First-principles data

orthorhombic Tl$_{2}$Ba$_{2}$CuO$_{6}$ [No. 64]
functional: DFT-HSE06
max abs(m) in Cu atomic spheres: 0.65 Bohr magnetons

iridium vanadium sulfide (IrV$_{2}$S$_{6}$) [No. 2]
functional: DFT-HSE06
max abs(m) in V atomic spheres: 0.90 Bohr magnetons

Cs$_{2}$ReO$_{2}$F$_{4}$ [No. 12]
functional: DFT-HSE06
max abs(m) in Re atomic spheres: 0.44 Bohr magnetons

sodium vanadium fluoride (Na$_{2}$V$_{3}$F$_{8}$) [No. 12]
functional: DFT-HSE06
max abs(m) in V atomic spheres: 2.27 Bohr magnetons

Sc$_{2}$HI$_{3}$ [No. 12]
functional: DFT-HSE06
max abs(m) in Sc atomic spheres: 0.27 Bohr magnetons

BaCuCr2O8 [P-1]
functional: DFT-HSE06
max abs(m) in Cu atomic spheres: 0.77 Bohr magnetons

K3UBr6 [P21/c]
functional: DFT-HSE06
max abs(m) in U atomic spheres: 2.78 Bohr magnetons

Ni2SeS [P3m1]
functional: DFT-HSE06
max abs(m) in Ni atomic spheres: 1.44 Bohr magnetons
max abs(m) in S atomic spheres: 0.17 Bohr magnetons

hafnium vanadium fluoride (HfVF$_{6}$) [No. 225]
functional: DFT-HSE06
max abs(m) in V atomic spheres: 2.29 Bohr magnetons

thallium manganese chloride (Tl$_{5}$MnCl$_{8}$) [No. 65]
functional: DFT-HSE06
max abs(m) in Mn atomic spheres: 3.75 Bohr magnetons

Y$_{6}$AgSi$_{2}$S$_{14}$ [No. 1]
functional: DFT-HSE06
max abs(m) in Ag atomic spheres: 0.23 Bohr magnetons
max abs(m) in S atomic spheres: 0.14 Bohr magnetons

SrIn(PO$_{4}$)$_{2}$ [No. 12]
functional: DFT-HSE06
max abs(m) in O atomic spheres: 0.15 Bohr magnetons

barium silver magnesium fluoride (BaAgMgF$_{6}$) [No. 12]
functional: DFT-HSE06
max abs(m) in Ag atomic spheres: 0.62 Bohr magnetons

YNi(SO$_{4}$)(OH)$_{3}$ [No. 62]
functional: DFT-HSE06
max abs(m) in Ni atomic spheres: 1.72 Bohr magnetons

manganese chromium titanium oxide (MnCrTiO$_{6}$) [No. 102]
functional: DFT-HSE06
max abs(m) in Mn atomic spheres: 2.65 Bohr magnetons
max abs(m) in Cr atomic spheres: 1.73 Bohr magnetons

Magnéli phase Ti$_{7}$O$_{13}$
functional: DFT-HSE06
max abs(m) in Ti atomic spheres: 0.61 Bohr magnetons

TlOsOCl$_{4}$ [No. 12]
functional: DFT-HSE06
max abs(m) in Os atomic spheres: 1.03 Bohr magnetons

Cs$_{2}$NpB$_{2}$O$_{7}$ [No. 15]
functional: DFT-HSE06
max abs(m) in Np atomic spheres: 0.85 Bohr magnetons

AgPd3O6 [Cmmm]
functional: DFT-HSE06
max abs(m) in Ag atomic spheres: 0.48 Bohr magnetons
max abs(m) in O atomic spheres: 0.24 Bohr magnetons

Rb2SrNiF6 [Fm-3m]
functional: DFT-HSE06
max abs(m) in Ni atomic spheres: 1.77 Bohr magnetons

SrGa2UBr8 [P2/m]
functional: DFT-HSE06
max abs(m) in U atomic spheres: 1.94 Bohr magnetons

Na5NiO2(CO3) [Pmm2]
functional: DFT-HSE06
max abs(m) in Ni atomic spheres: 0.93 Bohr magnetons

rubidium manganese iodide (Rb$_{2}$MnI$_{4}$) [No. 11]
functional: DFT-HSE06
max abs(m) in Mn atomic spheres: 4.50 Bohr magnetons

LiTiSi$_{2}$O$_{6}$ [No. 15]
functional: DFT-HSE06
max abs(m) in Ti atomic spheres: 0.70 Bohr magnetons

thallium uranium tungsten oxide (Tl$_{2}$U$_{3}$WO$_{12}$) [No. 2]
functional: DFT-HSE06
max abs(m) in U atomic spheres: 0.89 Bohr magnetons

Mn$_{2}$Si(P$_{2}$O$_{7}$)$_{2}$ [No. 15]
functional: DFT-HSE06
max abs(m) in Mn atomic spheres: 4.22 Bohr magnetons

LiFeBO$_{3}$ [No. 1]
functional: DFT-HSE06
max abs(m) in Fe atomic spheres: 3.40 Bohr magnetons

calcium manganese titanium oxide (Ca$_{2}$MnTiO$_{6}$) [No. 14]
functional: DFT-HSE06
max abs(m) in Mn atomic spheres: 2.58 Bohr magnetons

TlSn(SO$_{4}$)$_{2}$ [No. 148]
functional: DFT-HSE06
max abs(m) in Sn atomic spheres: 0.24 Bohr magnetons

Na$_{2}$NpO$_{2}$Cl$_{4}$ [No. 12]
functional: DFT-HSE06
max abs(m) in Np atomic spheres: 0.79 Bohr magnetons

LaRhF7 [P21/c]
functional: DFT-HSE06
max abs(m) in Rh atomic spheres: 0.61 Bohr magnetons

sodium manganese oxide (Na$_{14}$Mn$_{2}$O$_{9}$) [No. 147]
functional: DFT-HSE06
max abs(m) in Mn atomic spheres: 4.03 Bohr magnetons